DFT results

Q: What does r²SCAN ΔSCF give for the Mg–Sc complex (Mg_Hf–Sc_Hf) in monoclinic hafnia in P21/c, monoclinic (charge -1, atom: Sc with 6 O at 2.07 to 2.25 Å, part of the defect) (remark: such values missed their lab check, which had only other elements)?
A: The core-level Sc 2p binding-energy shift (relative to Sc on Hf's site at charge -1) is 0.07 eV, the initial-state part of the Sc 2p shift (relative to Sc on Hf's site at charge -1) is 0.09 eV and the final-state (screening) part of the Sc 2p shift (relative to Sc on Hf's site at charge -1) is -0.02 eV.

Task: estimate the HSE06 ΔSCF on r²SCAN geometries result for the Cd–Sc complex (Cd_Ga–Sc_Ga) in wurtzite gallium nitride (charge -1, atom: Sc with 4 N at 2.01 to 2.08 Å, part of the defect) (remark: such values missed their lab check, which had only other elements).
Answer: core-level Sc 2p binding-energy shift (relative to Sc on Ga's site at charge 0) -0.61 eV